According to PET-OMat-S (machine-learned potential), Se substituting for Br in Li4Cl3Br in Cmmm (1 in 4) has a substitution energy of 2.4 eV.
According to DFT-PBEsol, the (11-20) surface of Cd2AsI in R3m (4.5 Å film) has an electron affinity of 3.4 eV.
At the DFT-PBEsol level, a (001) slab of alpha-PtTi (t_film = 9.6 Å) shows a density of states within about 0.2 eV of the Fermi level of 1.110 states/eV per atom.
According to DFT-PBE, a lanthanum substitutional on strontium (La_Sr) in cubic perovskite strontium ferrate(IV) (with 25% lanthanum) has a density of states within about 0.4 eV of the Fermi level of 0.296 states/eV per atom, a spin polarisation near the Fermi level of -42.88 %, a net spin moment of the cell of 13.42 μB and a largest spin moment on one atom of 2.811 μB.
At the DFT-PBEsol level, a (100) slab of alpha-tungsten diphosphide (t_film = 11.1 Å) shows a mean distance to the nearest neighbour of 2.402 Å, a distance between the film's outermost nuclei of 9.403 Å and a shortest distance between two atoms of 2.233 Å.
At the revPBE level, a (11-20) slab of InTl in R-3m, #166 (t_film = 10.4 Å) shows a density of states within about 0.2 eV of the Fermi level of 0.670 states/eV per atom.
According to DFT-PBE, the (100) surface of FeAlF5 in Immm (9.0 Å film) has a largest spin moment on one atom of 3.350 μB.
According to DFT-PBE, a (100) slab of PtTiSi2 in Pmn21, #31 (t_film = 4.0 Å) has a surface energy of 1.1 J/m².